rhombohedral Ti<sub>2</sub>AlC (space group R-3m), V<sub>C</sub><sup>0</sup> center, 28-atom cell, chemical potentials of the pure elements
functional: GGA-PBEsol
defect formation enthalpy ΔH<sub>f</sub>: 3.2 eV

tetragonal YPd<sub>5</sub>Si (space group P4/mmm), V<sub>Pd</sub><sup>0</sup> center (11-fold site), 28-atom cell, chemical potentials of the pure elements
functional: PET-MAD-S 1.6 (machine-learned potential)
defect formation enthalpy ΔH<sub>f</sub>: 1.8 eV

ScTiMn4 (space group F-43m), neutral Sc vacancy, 24-atom cell, from the pure elements
functional: MACE-MPA-0 (machine-learned potential)
defect formation enthalpy ΔH<sub>f</sub>: 3.6 eV

cubic U<sub>4</sub>Re<sub>7</sub>Si<sub>6</sub> (space group Im-3m), V<sub>Si</sub><sup>0</sup> center, 34-atom cell, chemical potentials of the pure elements
functional: MACE-MPA-0 (machine-learned potential)
defect formation enthalpy ΔH<sub>f</sub>: 3.0 eV

monoclinic Cd<sub>2</sub>Zn<sub>2</sub>SeTe<sub>3</sub> (space group Pm), V<sub>Cd</sub><sup>0</sup> center (next to 2 Se and 2 Te), 32-atom cell, chemical potentials of the pure elements
functional: BEEF-vdW
remark: doubtful: it includes the strain energy of another functional's geometry
defect formation enthalpy ΔH<sub>f</sub>: 2.2 eV

orthorhombic MgSc<sub>2</sub>In (space group Pmmm), V<sub>Sc</sub><sup>0</sup> center, 32-atom cell, chemical potentials of the pure elements
functional: r²SCAN
defect formation enthalpy ΔH<sub>f</sub>: 1.7 eV

orthorhombic SrPd<sub>12</sub> (space group Immm), V<sub>Pd</sub><sup>0</sup> center (site 1 of 3), 26-atom cell, Pd-rich growth conditions
functional: r²SCAN+D3(BJ)
remark: doubtful: it includes the strain energy of another functional's geometry
defect formation enthalpy ΔH<sub>f</sub>: 1.5 eV

Ta2WMo2S10, neutral W-on-Ta antisite (site 1 of 2) in a sheet, 30-atom cell, from the pure elements
functional: mBEEF
remark: doubtful: it includes the strain energy of another functional's geometry
defect formation enthalpy ΔH<sub>f</sub>: 0.8 eV

cubic TaMn<sub>4</sub>Ga (space group F-43m), V<sub>Ga</sub><sup>0</sup> center, 24-atom cell, chemical potentials of the pure elements
functional: DFT-LDA
remark: doubtful: it includes the strain energy of another functional's geometry
defect formation enthalpy ΔH<sub>f</sub>: 3.4 eV

monoclinic Rb<sub>2</sub>Si<sub>2</sub>Se<sub>5</sub> (space group C2/c), V<sub>Se</sub><sup>0</sup> center (site 6 of 6), 36-atom cell, chemical potentials of the pure elements
functional: DFT-LDA
remark: doubtful: it includes the strain energy of another functional's geometry
defect formation enthalpy ΔH<sub>f</sub>: 1.4 eV

monoclinic HfZrGe<sub>2</sub>O<sub>8</sub> (space group Pm), Ge<sub>Hf</sub><sup>0</sup> center, 48-atom cell, chemical potentials of the pure elements
functional: GGA-PBEsol
remark: doubtful: two programs disagree under PBEsol
defect formation enthalpy ΔH<sub>f</sub>: 5.6 eV

orthorhombic TiNbO<sub>4</sub> (space group Pmma), V<sub>O</sub><sup>0</sup> center (next to 3 Ti), 24-atom cell, chemical potentials of the pure elements
functional: MACE-MPA-0 (machine-learned potential)
defect formation enthalpy ΔH<sub>f</sub>: 5.6 eV

triclinic InAl<sub>9</sub>Sb<sub>10</sub> (space group P1), In<sub>Al</sub><sup>0</sup> center (site 4 of 9), 40-atom cell, chemical potentials of the pure elements
functional: MS0
remark: doubtful: it includes the strain energy of another functional's geometry
defect formation enthalpy ΔH<sub>f</sub>: 0.4 eV

rhombohedral Ce<sub>5</sub>Fe<sub>2</sub>B<sub>6</sub> (space group R-3m), N<sub>i</sub><sup>0</sup> center, 52-atom cell, chemical potentials of the pure elements
functional: PET-OMat-S (machine-learned potential)
defect formation enthalpy ΔH<sub>f</sub>: -2.1 eV

Mo2P3As (space group Cm), neutral As-on-P antisite (next to 1 As and 4 Mo), 36-atom cell, from the pure elements
functional: MACE-MPA-0 (machine-learned potential)
defect formation enthalpy ΔH<sub>f</sub>: 0.8 eV

rhombohedral La<sub>8</sub>AsP<sub>3</sub>Te<sub>4</sub> (space group R-3m), V<sub>La</sub><sup>0</sup> center (next to 3 P and 3 Te), 32-atom cell, chemical potentials of the pure elements
functional: SevenNet-0 (machine-learned potential)
defect formation enthalpy ΔH<sub>f</sub>: 2.8 eV

In4GaAs2Sb3 (space group I-4m2), neutral In-on-Sb antisite (site 1 of 2), 30-atom cell, from the pure elements
functional: SevenNet-0 (machine-learned potential)
defect formation enthalpy ΔH<sub>f</sub>: 0.7 eV

monoclinic InGa<sub>4</sub>N<sub>5</sub> (space group Cm), V<sub>N</sub><sup>0</sup> center (site 4 of 5), 30-atom cell, chemical potentials of the pure elements
functional: r²SCAN
defect formation enthalpy ΔH<sub>f</sub>: 2.8 eV

trigonal In<sub>2</sub>Ga<sub>5</sub>AlP<sub>8</sub> (space group P3m1), Li<sub>i</sub><sup>0</sup> center, 48-atom cell, chemical potentials of the pure elements
functional: vdW-DF2
remark: doubtful: it includes the strain energy of another functional's geometry
defect formation enthalpy ΔH<sub>f</sub>: 0.9 eV

trigonal Ir<sub>2</sub>Cu<sub>3</sub>Al<sub>3</sub> (space group P3m1), V<sub>Ir</sub><sup>0</sup> center (next to 4 Al and 7 Cu), 32-atom cell, chemical potentials of the pure elements
functional: MACE-MPA-0 (machine-learned potential)
defect formation enthalpy ΔH<sub>f</sub>: 1.3 eV

tetragonal Be<sub>12</sub>W (space group I4/mmm), H<sub>i</sub><sup>0</sup> center, 52-atom cell, W-rich growth conditions
functional: GGA-PBEsol
defect formation enthalpy ΔH<sub>f</sub>: 0.8 eV

monoclinic WRh<sub>3</sub> (space group C2/m), N<sub>i</sub><sup>0</sup> center, 32-atom cell, Rh-rich growth conditions
functional: DFT-LDA
remark: doubtful: it includes the strain energy of another functional's geometry
defect formation enthalpy ΔH<sub>f</sub>: 0.1 eV

monoclinic SnSi<sub>4</sub> (space group Cm), Sn<sub>Si</sub><sup>0</sup> center (site 4 of 5), 30-atom cell, Sn-rich growth conditions
functional: r²SCAN
defect formation enthalpy ΔH<sub>f</sub>: 0.5 eV

La3RhAl3Ge2 (space group P31m), neutral Al-on-Ge antisite, 27-atom cell, from the pure elements
functional: PET-MAD-S 1.6 (machine-learned potential)
defect formation enthalpy ΔH<sub>f</sub>: 1.1 eV

trigonal HfTaNb (space group P3m1), V<sub>Nb</sub><sup>0</sup> center, 27-atom cell, chemical potentials of the pure elements
functional: r²SCAN+SOC
remark: doubtful: it includes the strain energy of another functional's geometry
defect formation enthalpy ΔH<sub>f</sub>: 2.4 eV

tetragonal Cs<sub>2</sub>NiCl<sub>5</sub> (space group I4mm), V<sub>Cl</sub><sup>0</sup> center (site 1 of 2), 32-atom cell, chemical potentials of the pure elements
functional: r²SCAN+rVV10
defect formation enthalpy ΔH<sub>f</sub>: 1.3 eV

monoclinic Mg<sub>3</sub>Ga<sub>2</sub>GeO<sub>8</sub> (space group Cm), Mg<sub>Ga</sub><sup>0</sup> center (site 2 of 2), 28-atom cell, chemical potentials of the pure elements
functional: r²SCAN
defect formation enthalpy ΔH<sub>f</sub>: 0.3 eV

CaTiO3 (space group Imma), neutral O vacancy (3-fold site), 40-atom cell, from the pure elements
functional: SevenNet-0+D3(BJ) (machine-learned potential)
defect formation enthalpy ΔH<sub>f</sub>: 5.4 eV

W3MoMn8 (space group P3m1), neutral W-on-Mn antisite (site 1 of 4), 36-atom cell, from the pure elements
functional: HSE
remark: doubtful: it includes the strain energy of another functional's geometry
defect formation enthalpy ΔH<sub>f</sub>: -1.3 eV

monoclinic PdNb<sub>2</sub>S<sub>6</sub> (space group C2/m), V<sub>Nb</sub><sup>0</sup> center, 27-atom cell, chemical potentials of the pure elements
functional: HSE
remark: doubtful: it includes the strain energy of another functional's geometry
defect formation enthalpy ΔH<sub>f</sub>: 7.1 eV

triclinic Sr<sub>3</sub>PdGa<sub>3</sub> (space group P-1), V<sub>Sr</sub><sup>0</sup> center (next to 5 Ga and 3 Pd), 28-atom cell, chemical potentials of the pure elements
functional: HSE
remark: doubtful: it includes the strain energy of another functional's geometry
defect formation enthalpy ΔH<sub>f</sub>: 2.1 eV

orthorhombic Ti<sub>5</sub>GeSi<sub>2</sub> (space group Fmmm), V<sub>Ti</sub><sup>0</sup> center (11-fold site), 32-atom cell, chemical potentials of the pure elements
functional: PET-OMat-S (machine-learned potential)
defect formation enthalpy ΔH<sub>f</sub>: 2.9 eV